DFT results

MgMoF5 [C2/c, No. 15] was studied in r2SCAN+U, where its mean electron effective mass equals 3.30 electron masses.

K3H2I [P-3m1, No. 164] was studied in r2SCAN with spin–orbit coupling, where its valence spin splitting equals 0.00 meV, its valence spin splitting coefficient α equals 0.00 eV Å, its conduction spin splitting equals 0.00 meV and its conduction spin splitting coefficient α equals 0.00 eV Å.

Within r2SCAN+U, LiNpSn2Br8 [P2/m] is found to have a net magnetic moment of 0.33 μB per atom.

Within r2SCAN with spin–orbit coupling, BaGaF5 [P212121, No. 19] is found to have a r2SCAN gap with the coupling of 7.10 eV.

LiDySn [P63mc, No. 186] was studied in DFT (r2SCAN), where its absorption of a small sphere in water (400 to 700 nm) equals 18 μm²/μm³ and its absorption of a small sphere in water (700 to 1350 nm) equals 4.2 μm²/μm³.

Cs3PbHg2Cl9 [P-3m1, No. 164] was studied in r2SCAN+rVV10, where its electron mass (in the ab plane) equals 0.27 m_e and its electron mass (along c) equals 0.21 m_e.

Within DFT (r2SCAN), Ba2Ag6Ga3 [P-62m] is found to have a bulk modulus of 51 GPa.

Within DFT (r2SCAN), Ni2AuIn [P4/mmm, No. 123] is found to have an electrons per atom (filled shells, In 5p) of 2.4 and a band centre from the Fermi level (filled shells, In 5p) of -4.25 eV.